DFT results

When Au₄In₂Sb (gold indium antimonide) [P2₁/m] is calculated with rev-vdW-DF2, the density of states within about 0.4 eV of the Fermi level is 0.400 states/eV per atom.

When Cu₃BiTe₄ (copper bismuth telluride) [Fmm2] is calculated with GGA-PBEsol, the density of states within about 0.4 eV of the Fermi level is 0.527 states/eV per atom.